cubic trivanadium silicide, -1% biaxial strain parallel to (111)
functional: PET-OMat-S (machine-learned potential)
strain energy: 2.674 meV per atom
average in-plane stress (tensile positive): -3.352 GPa

GeSc2SeTe3 (space group Imm2), -1.5% uniaxial strain along [001]
functional: PET-OMAD-S (machine-learned potential)
strain energy: 2.311 meV per atom
longitudinal stress in uniaxial tension (+) or compression (−): -1.914 GPa

monoclinic NbO8Ti3 (space group P2/m, monoclinic), -1.5% biaxial strain parallel to (100)
functional: SevenNet-l3i5 (machine-learned potential)
strain energy: 4.015 meV per atom
average in-plane stress (tensile positive): -3.894 GPa

orthorhombic ordered Sc0.75In0.25N (space group Cmmm, orthorhombic), ε_biax = +2.4% in the (001) plane, all other strains zero
functional: PET-OMat-S (machine-learned potential)
strain energy: 18.24 meV per atom
average in-plane stress (tensile positive): 9.824 GPa

Br2Ca2CuO2, sheet, both in-plane lattice constants changed by +1.6%
functional: PET-OMAD-S (machine-learned potential)
strain energy: 5.651 meV per atom
mean in-plane 2D stress (positive = tensile): 2.584 N/m

AgBiClP, sheet, both in-plane lattice constants changed by +2%
functional: r²SCAN
strain energy: 3.774 meV per atom
mean in-plane 2D stress (positive = tensile): 1.009 N/m

tetragonal Cd2S3Zn (space group I-4m2, tetragonal), -3% biaxial strain parallel to (001)
functional: PET-OMat-S (machine-learned potential)
strain energy: 8.609 meV per atom
average in-plane stress (tensile positive): -1.937 GPa

hexagonal CaMg14Nb (space group P-6m2, hexagonal), ε_biax = +1.6% in the (0001) plane, all other strains zero
functional: PET-OMat-S (machine-learned potential)
strain energy: 3.317 meV per atom
average in-plane stress (tensile positive): 1.380 GPa

rhombohedral ordered Ga0.5Al1.5O3 (space group R-3, rhombohedral), +2% biaxial strain parallel to (0001)
functional: MACE-MPA-0+D3(BJ) (machine-learned potential)
strain energy: 12.14 meV per atom
average in-plane stress (tensile positive): 9.932 GPa

orthorhombic Co3MoNb3Ru5 (space group Pmm2, orthorhombic), uniaxial [001] strain of -1%
functional: MACE-MPA-0 (machine-learned potential)
strain energy: 0.636 meV per atom
longitudinal stress in uniaxial tension (+) or compression (−): -1.397 GPa

HfZr3O8 (space group P-4m2), -2.4% biaxial strain in the (001) plane, other dimensions held
functional: GGA-PBE
strain energy: 24.64 meV per atom
average in-plane stress (tensile positive): -15.23 GPa

monoclinic Al2Ga2InN6Sc (space group Cm, monoclinic), +0.5% biaxial strain parallel to (100)
functional: r²SCAN
strain energy: 0.515 meV per atom
average in-plane stress (tensile positive): 1.524 GPa

cubic hafnium orthosilicate (space group F-43m, cubic), -0.75% biaxial strain parallel to (001)
functional: PET-MAD-S 1.6 (machine-learned potential)
strain energy: 0.531 meV per atom
average in-plane stress (tensile positive): -0.505 GPa

orthorhombic H2O4Se (space group P2_12_12_1, orthorhombic), uniaxial [010] strain of +1%
functional: r2SCAN+D3(BJ)
strain energy: -0.026 meV per atom
longitudinal stress in uniaxial tension (+) or compression (−): 0.437 GPa

tetragonal HfO8Si2Zr (space group I-4m2, tetragonal), uniaxial [001] strain of +3%
functional: PET-OMat-S+D3(BJ) (machine-learned potential)
strain energy: 10.48 meV per atom
longitudinal stress in uniaxial tension (+) or compression (−): 9.915 GPa

hexagonal Ag3Sb (space group P-6m2, hexagonal), +2% biaxial strain parallel to (0001)
functional: PET-MAD-S 1.6 (machine-learned potential)
strain energy: 4.326 meV per atom
average in-plane stress (tensile positive): 1.553 GPa

Zr2Al (space group I4/mcm), -1% biaxial strain in the (001) plane
functional: SevenNet-l3i5 (machine-learned potential)
strain energy: 1.551 meV per atom
average in-plane stress (tensile positive): -1.175 GPa

2H-carborundum, +2% biaxial strain parallel to (0001)
functional: GFN1-xTB (tight binding)
strain energy: 13.31 meV per atom
average in-plane stress (tensile positive): 9.138 GPa

trigonal ordered WS1.75Se0.25 (space group P3m1, trigonal), uniaxial [1-100] strain of +1.6%
functional: GFN1-xTB (tight binding)
strain energy: 2.569 meV per atom
longitudinal stress in uniaxial tension (+) or compression (−): 2.934 GPa

rhombohedral B2BaO6Zr (space group R-3, rhombohedral), +1% biaxial strain parallel to (0001)
functional: GGA-PBEsol
strain energy: 1.627 meV per atom
average in-plane stress (tensile positive): 2.137 GPa

rhombohedral Ge7Si6Sn (space group R3, rhombohedral), -1.6% biaxial strain parallel to (0001)
functional: GFN1-xTB (tight binding)
strain energy: 5.988 meV per atom
average in-plane stress (tensile positive): -2.579 GPa

CuAlCl2Br2 (space group Cm), -2% uniaxial strain along [010]
functional: LDA
strain energy: 2.389 meV per atom
longitudinal stress in uniaxial tension (+) or compression (−): -1.762 GPa

hexagonal ordered Si0.5Ge0.5 (space group P-6m2, hexagonal), +0.8% biaxial strain parallel to (0001)
functional: GGA-PBE
strain energy: 1.654 meV per atom
average in-plane stress (tensile positive): 1.479 GPa

Al2PAs (space group R3m), +0.5% biaxial strain in the (0001) plane
functional: LDA
strain energy: 0.618 meV per atom
average in-plane stress (tensile positive): 0.909 GPa